DFT results

Formula & Symmetry & System & Theory & Remark & Result \\
\hline
TaVN$_{2}$ & Cmc2$_{1}$, no. 36 & - & PET-OMat-S (machine-learned potential) & without LO-TO splitting & highest optical phonon frequency at Γ 661 cm⁻¹ \\
Rb2NaHgF6 & Fm-3m & - & PET-MAD-S 1.6 (machine-learned potential) & - & lowest zone-center optical phonon frequency (negative if imaginary) 16.33 cm⁻¹ \\
Mg$_{2}$SeTe & P3m1, no. 156 & - & r²SCAN & - & length of lattice vector a 4.391 angstrom; c lattice constant 7.136 angstrom; volumetric mass density 3.556 g/cc; mean nearest-neighbour distance 2.631 angstrom \\
V$_{2}$Co$_{2}$SiGe & P-4m2, no. 115 & - & B3PW91 & - & calculated E$_{g}$ 1.9 eV \\
TiTeSe$_{2}$S$_{2}$ & P-1, no. 2 & keeping the HfTeSe$_{2}$S$_{2}$ lattice & PBEsol+DMFT & - & largest lasting magnetic moment of any d shell in the paramagnetic regime 0.082 μB; max. instantaneous d moment 1.460 μB \\
CaMg$_{2}$Sb$_{2}$O$_{8}$ & P-3, no. 147 & - & PBEsol & - & ε$_{∞}$ (isotropic average) 3.070; n$_{avg}$ (long-wavelength limit, mean over directions) 1.752; optical anisotropy Δn (n$_{e}$ − n$_{o}$) 0.016 \\
HfTaW$_{4}$ & Cmmm, no. 65 & keeping the TiTaW$_{4}$ lattice & PBEsol & - & room-temperature resistivity 5 μΩ·cm \\
YRu$_{2}$GeSi & I4mm, no. 107 & biaxially strained by +3% in the (001) plane & PBEsol & without LO-TO splitting & highest optical phonon frequency at Γ 375 cm⁻¹ \\
Ba$_{2}$ScO$_{3}$F & P4/nmm, no. 129 & - & PET-OMat-S (machine-learned potential) & - & lowest zone-center optical phonon frequency (negative if imaginary) 42.17 cm⁻¹ \\
La$_{2}$Ru$_{3}$Pt & R-3m, no. 166 & - & HSE06 & - & calculated E$_{g}$ 0.0 eV \\
GaSbO4 & P2/c & - & PBEsol & - & polycrystalline shear modulus in the Voigt-Reuss-Hill approximation 94.64 GPa; Hill-averaged Young's modulus 244.3 GPa; highest Γ-point phonon frequency of the simulation cell 749.6 cm⁻¹; Poisson's ratio (Voigt–Reuss–Hill average) 0.291; polycrystalline longitudinal sound velocity 6.952 km/s; speed of sound (shear waves, polycrystal) 3.775 km/s \\
Mn$_{2}$Ge$_{3}$S$_{2}$Se$_{3}$ & R3m, no. 160 & at p = 0.5 GPa & PBEsol & - & lowest zone-center optical phonon frequency (negative if imaginary) 35.81 cm⁻¹ \\
L10 CrPt & P4/mmm, no. 123 & - & r²SCAN & - & volumetric mass density 14.32 g/cc; mean nearest-neighbour distance 2.719 angstrom; length of lattice vector a 2.741 angstrom; c lattice constant 3.813 angstrom; average of the 12 shortest interatomic distances from the Cr site 2.726 angstrom \\
Al$_{8}$Si & I4/mmm, no. 139 & - & PET-MAD-S 1.6 (machine-learned potential) & without LO-TO splitting & highest optical phonon frequency at Γ 299 cm⁻¹ \\
CaZnGe & P63/mmc & - & LDA & - & V/N 20 Å3/atom \\
HfZr2MoN4 & P3m1 & - & PET-OMat-S (machine-learned potential) & - & E$_{f}$ -1.3 eV atom⁻¹ \\